Simulation summary

When PbHgSe2 (P3m1) is calculated with GGA-PBEsol, the average volume per atom is 33.4 A^3/atom.
When PrSbTe (P4/nmm) is calculated with GGA-PBEsol, the average volume per atom is 28.3 A^3/atom.
We ran GGA-PBE on Mg₂Zn₂S₃Se (Cm) (superlattice with a 4 + 4 repeat) and found that its average volume per atom is 22.4 A^3/atom.
We ran AM05 on TaInS2 (P-6m2) and found that its average volume per atom is 20.4 A^3/atom.
When InSn (P4/mmm) (superlattice with a 1 + 1 repeat) is calculated with GGA-PBE, the average volume per atom is 27.7 A^3/atom.
We ran DFT-LDA on HfCo₂Ge (P4/mmm) and found that its average volume per atom is 13.1 A^3/atom.
When In₂Al₂SbAs₂P (Pmm2) (superlattice with a 2 + 2 repeat) is calculated with SevenNet-0 (machine-learned potential), the average volume per atom is 27.1 A^3/atom.
When MnFe₂Co (P6̄m2) is calculated with PET-OMat-S (machine-learned potential), the average volume per atom is 10.3 A^3/atom.
When InGaSb2 (P3m1) (3 + 3 superlattice) is calculated with PET-OMat-S (machine-learned potential), the average volume per atom is 33.3 A^3/atom.
We ran PET-OMat-S (machine-learned potential) on InGaAlAs₂Sb (Pmn2₁) (superlattice with a 2 + 2 repeat) and found that its average volume per atom is 27.7 A^3/atom.
We ran MACE-MPA-0 (machine-learned potential) on Ru₄Ir₂CoNi (Pmmn) (superlattice with a 2 + 2 repeat) and found that its average volume per atom is 13.4 A^3/atom.
We ran GFN1-xTB (tight binding) on SiGe (Pbcm) (2 + 2 superlattice) and found that its average volume per atom is 23.1 A^3/atom.